DFT results

Task: estimate the optB88-vdW//r2SCAN+rVV10 result for the reaction [C4H9S]* + MoO2Cl2 → Cl* + [C4H9S]MoO2Cl at a full inhibitor layer of butanethiol (bound by BuSH + OH* → C4H9S* + H2O; 5.8 per nm²), less one molecule per cell, on hydroxylated h-La2O3(0001) with 10.0 OH nm⁻² (A = 1.20 nm² per cell) (remark: not checked against measurements; other bonds change too; the slab has a lower form; the surface has many forms, and lower ones may exist).
Answer: reaction energy (from the separated reactants to the separated products) -0.08 eV

Q: What does r2SCAN+rVV10 give for the reaction O-H* + MoO2Cl2 → O-MoOCl2(OH)* on Si0.5Ge0.5(100) with OH on the Si end and H on the Ge end of each dimer, placed on alternate sides of the row (A = 1.22 nm² per cell) (remark: not checked against measurements; one random arrangement of the alloy)?
A: The reaction energy (from the separated reactants to the adsorbed products) is -0.96 eV.

Task: estimate the optB88-vdW//r2SCAN+rVV10 result for the reaction RuO4 → RuO3* + O* at a full inhibitor layer of butanoic acid (bound by nPrCOOH → C4H7O2* + ½ H2; 6.3 per nm²) on bare Ru(0001) slab (A = 1.57 nm² per cell) (remark: not checked against measurements; the inhibitors move aside, over an unknown barrier).
Answer: reaction energy (from the separated reactants to the adsorbed products) -2.74 eV

Q: What does r2SCAN+rVV10 give for the reaction Hf(MeCp)2Me2 → Hf(MeCp)2Me* + Me* (Hf(MeCp)2Me2 = dimethylbis(methylcyclopentadienyl)hafnium) on bare Mo(110) slab (A = 1.12 nm² per cell) (remark: not checked against measurements)?
A: The reaction energy (from the separated reactants to the adsorbed products) is -2.73 eV.

Q: What does optB88-vdW//r2SCAN+rVV10 give for the reaction Ge-H* + SiCl4 → Ge-Cl* + SiHCl3 on 2×1-reconstructed Ge(100) with both atoms of each dimer terminated by one H apiece (A = 1.28 nm² per cell) (remark: not checked against measurements)?
A: The reaction energy (from the separated reactants to the adsorbed products) is -0.40 eV, the reaction energy (from the separated reactants to the separated products) is -0.05 eV and the desorption energy of the gaseous product is 0.35 eV.

Task: estimate the optB88-vdW//r2SCAN+rVV10 result for the reaction [C4H9S]* + TiI4 → I* + [C4H9S]TiI3 at a full inhibitor layer of butanethiol (bound by BuSH → C4H9S* + ½ H2; 6.1 per nm²) on bare Cu(111) slab (A = 1.48 nm² per cell) (remark: not checked against measurements).
Answer: reaction energy (from the separated reactants to the adsorbed products) -0.48 eV

Q: What does optB88-vdW//r2SCAN+rVV10 give for the reaction MoO2Cl2 → MoO2Cl* + Cl* at a full inhibitor layer of bis(dimethylamino)dimethylsilane (bound by SiMe2(NMe2)2 → SiC4H12N* + C2H6N*; 1.3 per nm²) on bare TaN(100), cubic phase, distorted (A = 1.54 nm² per cell) (remark: not checked against measurements; its electronic state is in doubt; the ideal slab's distortion is peculiar to this cell)?
A: The reaction energy (from the separated reactants to the adsorbed products) is -5.79 eV.

Q: What does rev-vdW-DF2//r2SCAN+rVV10 give for the reaction O-H* + Hf(NMe2)4 → O-Hf(NMe2)3* + HNMe2 (Hf(NMe2)4 = tetrakis(dimethylamido)hafnium) at a full inhibitor layer of FC6H4NH2 (bound by FC6H4NH2 + OH* → C6H5NF* + H2O; 3.3 per nm²) on amorphous HfO2 with 6.7×10¹⁴ OH/cm² (A = 1.19 nm² per cell) (remark: not checked against measurements; a surface atom is drawn up, over an unknown barrier; one patch of a glass that a learned potential made; the inhibitors move aside, over an unknown barrier)?
A: The reaction energy (from the separated reactants to the adsorbed products) is -0.10 eV and the reaction energy (from the separated reactants to the separated products) is -0.17 eV.

Task: estimate the r2SCAN+rVV10 result for the reaction F* + MoOCl4 → Cl* + MoOFCl3 on TiN(111) surface with 1 ML of F at the lattice positions of the next N layer (A = 0.93 nm² per cell) (remark: not checked against measurements; a structure isn't fully relaxed; other bonds change too; the product isn't quite the equation's).
Answer: reaction energy (from the separated reactants to the separated products) 2.83 eV

Q: What does rev-vdW-DF2//r2SCAN+rVV10 give for the reaction Mo(CO)3(cht·H)* + H2 → MoH(CO)3* + cht·H2 on amorphous WO3 with 4.1 OH per nm² (a model of tungsten's native oxide), carrying the product of O-H* + Mo(cht)(CO)3 → O-Mo(CO)3(cht·H)* (A = 1.46 nm² per cell) (remark: not checked against measurements; one patch of a glass that a learned potential made; the precursor's own reaction is doubtful)?
A: The reaction energy (from the separated reactants to the separated products, with the surface annealed) is 0.30 eV.

Task: estimate the optB88-vdW//r2SCAN+rVV10 result for the reaction MoCl5 → MoCl4* + Cl* on bare β-Mo2N(001) (A = 1.44 nm² per cell) (remark: not checked against measurements; its electronic state is in doubt; r2SCAN+rVV10's magnetism here may be an artefact; the slab has a lower form).
Answer: reaction energy (from the separated reactants to the adsorbed products, with the surface annealed) -6.89 eV

Task: estimate the rev-vdW-DF2//r2SCAN+rVV10 result for the reaction Mo(cht)(CO)3 → C10H7MoO3* + H* (by C-H scission; Mo(cht)(CO)3 = tricarbonyl(cycloheptatriene)molybdenum) at a full inhibitor layer of pyridine (bound by pyridine → C5H4N* + ½ H2; 4.7 per nm²) on bare W(110) slab (A = 1.48 nm² per cell) (remark: not checked against measurements; a product has no bond to the surface, and might desorb; the inhibitors move aside, over an unknown barrier; the reference layer relaxed to a lower form).
Answer: reaction energy (from the separated reactants to the adsorbed products) 0.13 eV